DFT results

PET-OMAD-S (machine-learned potential) run on Hg₄S₃Se₃Zn₂ (#1) finished: lowest optical phonon at the zone centre (negative if imaginary) = 23.79 cm⁻¹